According to r²SCAN, orthorhombic Sc4Sb3Se [Cmmm] has a resistivity at 300 K (a) of 23 μΩ cm, a resistivity at 300 K (b) of 21 μΩ cm and a resistivity at 300 K (c) of 23 μΩ cm.

At the GGA-PBEsol level, hexagonal Fe3Zr2Si [P63/mmc] shows a resistivity at 300 K (a) of 45 μΩ cm and a resistivity at 300 K (c) of 25 μΩ cm.